| crystal | space group | case | functional | remark | result | lab value |
|---|---|---|---|---|---|---|
| CrTaO4 | No. 109 | - | BLYP | doubtful: it includes the strain energy of another functional's geometry | formation energy from the elements -2.65 eV/atom | - |
| rock-salt NaCl | Fm-3m | (110) surface, 11.9 Å film | revPBE | doubtful: it includes the strain energy of another functional's geometry | surface energy γ 0.23 J/m² | NaCl (Fm-3m): surface energy 0.3 J/m² (single crystal) |
| Ga2AlBP4 | No. 6 | - | PBEsol | - | polycrystalline shear modulus in the Voigt-Reuss-Hill approximation 59.75 GPa; aggregate Young's modulus Y (VRH) 148.5 GPa; mixing enthalpy with respect to Pmc21 GaBP2 and Pmc21 GaAlP2 66.12 meV atom⁻¹ | - |
| Sn3PbO4 | - | free-standing 2D crystal | PBEsol | - | a-axis length 5.406 Å; out-of-plane distance between the outermost atoms 2.441 Å | - |
| InGaN2 | P3m1 | (11-20) surface, 8.4 Å film | PBEsol | - | surface energy γ 1.40 J/m² | - |
| ordered Sn0.25Si0.25Ge0.5 | No. 115 | - | PBE0 | - | calculated largest energy gap near the Fermi level 1.221 eV; calculated occupied-unoccupied gap 1.221 eV | - |
| BiTaSe4 | - | free-standing 2D crystal | RPBE | - | density of states within about 0.4 eV of the Fermi energy 0.277 states/eV per atom | - |
| wurtzite InN | P63mc | As substituting for N, 1 in 18 | MACE-MPA-0 (machine-learned potential) | - | ΔE_sub 0.76 eV | - |
| Hf3Ti2Ga3 | No. 193 | neutral titanium vacancy, 32-atom simulation cell | LDA | doubtful: the average over energy may be far from the value at the Fermi level itself, and can even change the other way | density of states within about 0.4 eV of the Fermi energy 0.953 states/eV per atom | - |
| MoNi3 | Pmmn | (100) surface, 6.4 Å film | PBE | - | average nearest-neighbour interatomic distance 2.489 Å; film thickness measured between the outermost atomic centers 4.183 Å; smallest interatomic separation 2.474 Å | - |
| AlN | No. 187 | free-standing 2D crystal, 3-layer stack | rVV10 | - | valence band maximum below the vacuum level 5.19 eV | AlN (P63mc): ionisation energy 9.5 eV (air-exposed epitaxial film, unchanged after sputter and anneal, synchrotron ARUPS) |
| Y2ScAlO6 | - | slab cut parallel to the (11-20) plane, with a thickness of about 8 Å | r2SCAN | - | valence band maximum below the vacuum level 6.31 eV | - |
| orthorhombic PtSi | Pnma | (010) surface, 7.3 Å film | r2SCAN+rVV10 | - | vacuum work function 5.01 eV | PtSi (Pnma): work function 4.97 eV |
| InAlPAs | P3m1 | (11-20) surface, 6.1 Å film | HSE06@PBE | - | calculated minimum vertical band gap 1.947 eV | - |
| Zn2VAsO7 | No. 8 | bromine atom occupying an oxygen lattice site (site 3 of 5), substituted fraction x = 1/21 | PBEsol | - | ΔE_sub 3.02 eV | - |
| rock-salt RbCl | Fm-3m | (001) surface, 13.1 Å film | LDA | doubtful: it includes the strain energy of another functional's geometry | surface energy γ 0.17 J/m² | - |
| ordered Sc0.5In0.5N | No. 31 | oxygen atom occupying a nitrogen lattice site (next to 1 In and 3 Sc), substituted fraction x = 1/16 | LDA | - | calculated largest energy gap near the Fermi level 1.377 eV; calculated occupied-unoccupied gap 0.000 eV | - |
| ordered Sn0.5Ge0.5S0.5Se1.5 | No. 156 | phosphorus atom occupying a selenium lattice site (site 3 of 3), substituted fraction x = 1/12 | LDA | - | net spin magnetic moment per cell 0.913 μ_B; highest spin magnetic moment among all atomic sites 0.183 μ_B | - |
| GdYGe2(010) surface | No. 38 | t_film = 4.3 Å | r2SCAN | - | net magnetization 2.11 μB/atom | - |
| Ag2Cu2Al | R3m | - | EAM (force field) | without LO-TO splitting | highest optical phonon frequency at Γ 263 cm⁻¹ | - |
| Mg3H2Cl4 | I4/mmm | - | PBEsol | - | a-axis length 7.300 Å; length of lattice vector c 7.261 Å | - |
| TiO2(001) surface | No. 62 | t_film = 9.0 Å | PBEsol | - | surface energy γ 0.79 J/m² | TiO2 (rutile, P42/mnm): mean surface energy 2.2 J/m² (surface enthalpy) |
| Ta3NbC4 | R-3m | - | r2SCAN+rVV10 | - | density of states within about 0.4 eV of the Fermi energy 0.314 states/eV per atom | - |
| MnOF | No. 62 | free-standing 2D crystal, 1 layer thick | rev-vdW-DF2 | - | average nearest-neighbour interatomic distance 1.897 Å; out-of-plane distance between the outermost atoms 4.301 Å; a-axis length 3.178 Å; lattice constant b 3.735 Å | - |
| defect chalcopyrite CdGa2Se4 | No. 82 | aluminum atom occupying a cadmium lattice site, substituted fraction x = 1/5 | PBE | - | calculated largest energy gap near the Fermi level 1.267 eV; calculated occupied-unoccupied gap 0.000 eV | undoped CdGa2Se4 (defect chalcopyrite, I-4): band gap 2.43 eV (298 K) |
| wurtzite ZnS | P63mc | (11-20) surface, 7.7 Å film | PBE+D3(BJ) | - | valence band maximum below the vacuum level 6.28 eV | ZnS (phase not stated): ionisation energy 7.5 eV (photothreshold) |
| ordered Hf0.5Zr0.375Ti0.125S2 | No. 164 | - | PBE+D3(BJ) | - | volumetric mass density 5.026 g/cc; average nearest-neighbour interatomic distance 2.514 Å; a-axis length 7.190 Å; length of lattice vector c 11.43 Å; avg. distance from Zr to its 6 NNs 2.551 Å; avg. distance from Ti to its 6 NNs 2.453 Å | - |
| ordered Sn0.5Ge0.5S2 | No. 82 | - | PET-OMat-S (machine-learned potential) | - | single-crystal elastic constant C44 14.74 GPa | - |
| YTh3 | No. 221 | - | LDA | - | density of states within about 0.4 eV of the Fermi energy 1.639 states/eV per atom | - |
| MoWPt4NiSi5 | No. 6 | - | SevenNet-l3i5 (machine-learned potential) | - | formation energy from the elements -0.48 eV/atom | - |
| YCoO3(11-20) surface | No. 167 | t_film = 5.3 Å | LDA | - | average nearest-neighbour interatomic distance 1.913 Å; film thickness measured between the outermost atomic centers 4.571 Å; smallest interatomic separation 1.818 Å | - |
| Ir3Pt(010) surface | No. 59 | t_film = 7.7 Å | PBEsol | - | surface energy γ 3.01 J/m² | - |